Calculated properties

crystal	symmetry	functional	result
Sn4ZrS9Te	P3m1	rVV10	C33 34.82 GPa; C44 8.36 GPa; ν (Hill average) 0.276
LaAlF6	Fm-3m	r2SCAN meta-GGA	lowest optical-branch frequency at the BZ center (negative for an imaginary mode) -27.35 cm^-1